Calculated properties

Crystal & Symmetry & Method & Magnetic moment [μB/atom] \\
\hline
Cs8AuTl3In8 & R-3c & r2SCAN+rVV10 & 0.00 \\